| Compound | Symmetry | Case | Method | Result |
|---|---|---|---|---|
| Hf2N2Se(100) slab | Immm, orthorhombic | 5.3 Å thick | r2SCAN | work function 4.3 eV |
| Li6NCl3(11-20) slab | P-3m1, trigonal | 5.4 Å thick | LDA | CBM depth below vacuum 1.9 eV |